DFT results

| Crystal | Space group | Theory | Result |
|---|---|---|---|
| Nb4InC3 | P63/mmc | r2SCAN meta-GGA | shear modulus μ 142 GPa; tensile modulus 349 GPa; negative ratio of transverse to axial strain 0.23; density 8.02 g/cm³; bulk modulus B 218 GPa; universal anisotropy factor A$_U$ 0.03 |
| monoclinic Ac$_2$NiSnO$_6$ | P2$_1$/c | r2SCAN+U | theoretical energy gap 3.52 eV |
| tetragonal Sr$_2$CuO$_2$(CO$_3$) | I4/m | HSE06 hybrid DFT | theoretical minimum direct energy gap 3.40 eV |
| orthorhombic LiSr$_3$Cd | Cmcm | r2SCAN meta-GGA | imaginary part of the dielectric constant due to interband transitions at 0.5 eV 58; imaginary part of the dielectric constant due to interband transitions at 0.75 eV 23; imaginary part of the dielectric constant due to interband transitions at 1 eV 15; imaginary part of the dielectric constant due to interband transitions at 1.25 eV 13; imaginary part of the dielectric constant due to interband transitions at 1.5 eV 10; imaginary part of the dielectric constant due to interband transitions at 2 eV 4.2 |
| tetragonal La$_2$RhAl$_7$ | P-4m2 | r2SCAN meta-GGA | ħω_p (intraband, unscreened) 2.80 eV; lowest of the three principal unscreened plasma energies 2.03 eV; lowest plasmon energy 13.84 eV; −Re(ε)/Im(ε) at a wavelength of 633 nm 0.20; α$_s$ (opaque sample) 39 %; light transmittance τ$_v$ of a 10 nm layer 19 % |
| hexagonal Y$_3$Mg$_3$Pd$_2$Al | P-62m | r2SCAN meta-GGA | real permittivity ε′ at 633 nm -8.0; ε″(633 nm) 20 |
| half-Heusler ZrNiGe | F-43m | r2SCAN shifted to the HSE06 gap | RI (long-wavelength limit) 4.24; electronic dielectric constant 17.9; refractive index n (λ = 589 nm) 5.36; optical absorption edge at 1 μm⁻¹ (direct transitions only) 1.43 eV; theoretical blueshift of the absorption onset from the bandgap 0.61 eV; optical absorption edge at 10 μm⁻¹ (direct transitions only) 1.69 eV |
| orthorhombic Y$_3$Mg$_2$AgAu$_2$In | Amm2 | r2SCAN meta-GGA | single-crystal elastic constant C11 95.3 GPa; single-crystal elastic constant C12 65.6 GPa; single-crystal elastic constant C13 68.5 GPa; single-crystal elastic constant C22 113 GPa; single-crystal elastic constant C23 51.7 GPa; single-crystal elastic constant C33 116 GPa |
| rhombohedral Sc$_8$C$_3$OS$_4$ | R-3m | r2SCAN meta-GGA | minimum Sc–C interatomic distance 2.31 angstrom; minimum Sc–O interatomic distance 2.36 angstrom; minimum Sc–S interatomic distance 2.58 angstrom |
| tetragonal CaTaRh | P4/nmm | r2SCAN meta-GGA | mean Ca Bader volume 16.3 Å^3; mean Ta Bader volume 18.4 Å^3; mean Rh Bader volume 35.2 Å^3 |
| Pt2SiTb | Pnma | r2SCAN meta-GGA | electronic density of states N(E$_F$) with SO coupling 0.37 per eV per atom |
| orthorhombic LiSmGe$_2$ | Pnma | r2SCAN meta-GGA | shear modulus μ 45.3 GPa; tensile modulus 110 GPa; negative ratio of transverse to axial strain 0.21; density 6.25 g/cm³; bulk modulus B 60.0 GPa; universal anisotropy factor A$_U$ 0.63 |
| orthorhombic Ba$_2$AuZn$_5$ | Cmcm | r2SCAN meta-GGA | imaginary part of the dielectric constant due to interband transitions at 0.5 eV 106; imaginary part of the dielectric constant due to interband transitions at 0.75 eV 68; imaginary part of the dielectric constant due to interband transitions at 1 eV 50; imaginary part of the dielectric constant due to interband transitions at 1.25 eV 38; imaginary part of the dielectric constant due to interband transitions at 1.5 eV 27; imaginary part of the dielectric constant due to interband transitions at 2 eV 14 |
| cubic Dy | Im-3m | r2SCAN meta-GGA | real permittivity ε′ at 633 nm 1.6; ε″(633 nm) 13 |
| orthorhombic RbAg$_4$Cl$_7$ | Immm | r2SCAN+rVV10 | imaginary part of the dielectric constant due to interband transitions at 3 eV 0.15; imaginary part of the dielectric constant due to interband transitions at 5 eV 1.1 |
| monoclinic CsRbK$_2$V$_2$O$_7$ | C2/m | r2SCAN meta-GGA | band gap E$_g$ neglecting spin-orbit coupling (r2SCAN) 3.87 eV |